First-principles data

Q: What does DFT-r2SCAN give for CuZnZr6 (Pm-3, cubic)?
A: The net magnetization is 0.08 Bohr magnetons per atom.

Task: estimate the DFT-r2SCAN result for Co5Si3Zr (P63/m, hexagonal).
Answer: shear elastic modulus 105 GPa, E 271 GPa, Poisson's ratio 0.29, mass per unit volume 7.22 g/cm3, B 211 GPa and universal anisotropy 0.25

Q: What does DFT-r2SCAN give for LaAgNb2O7 (I-4m2)?
A: The energy offset between the first and second valence bands is 0.00 eV.

Task: estimate the DFT-r2SCAN result for GaMg3 (P63/mmc, hexagonal).
Answer: energy width ΔE of the hyperbolic window 0.00 eV and mean imaginary dielectric constant ε₂ due to interband transitions at wavelengths of 800 to 2500 nm 56